Calculated properties

At the PBEsol level, BeTe [P4₂/mnm] (uniaxial strain ∥ [110]: +2%) shows a static εr of 8.
According to r2SCAN, CuCNSe [P6₃mc] has a static εr of 5.
At the PBEsol level, SrSe₃ [P-42₁m] (remark: doubtful) shows a static εr of 21.
According to PBEsol, Li₅PS [P4/mmm] (uniaxial strain ∥ [001]: +1.6%) has a static εr of 15.
At the r2SCAN+D4 level, In₃Al₂P₅ [I-4m2] (under biaxial strain of +2% in the (001) plane) shows a static εr of 11.
At the PBEsol level, RbNa₂SbSeS₃ [Cm] shows a static εr of 9.
At the PBEsol level, Na2YSbTe4 [P2/m] (remark: doubtful) shows a static εr of 28.
According to PBEsol, SrTa2SO5 [Cm] has a static εr of 19.
According to PBEsol, Cu2SiS3 [Cmc21] (+0.75% biaxial strain in the (010) plane) has a static εr of 11.
According to r2SCAN, ZrO₂ [Pca2₁] has a static εr of 26. As measured, ZrO2 (phase not stated) has a static permittivity of 25.
At the r2SCAN level, NaPtPS2O2 [Ima2] shows a static εr of 6.
According to PBEsol, Sr₄SSe₃ [Cmmm] has a static εr of 12.
At the SOGGA level, SrTiO₃ [R-3] shows a static εr of 17. As measured, SrTiO3 (Pm-3m) has a static permittivity of 310 (300 K, at 10-1000 GHz).
At the r2SCAN level, PbZrO₃ [P2₁/m] shows a static εr of 35. Measurements on PbZrO3 (Pbam) find a static permittivity of 110 (antiferroelectric).
According to r2SCAN, RbClF [I4/mmm] has a static εr of 8.
At the PBEsol level, NaLi₂TaO₄ [C2/m] (remark: doubtful: two programs disagree under PBEsol) shows a static εr of 33.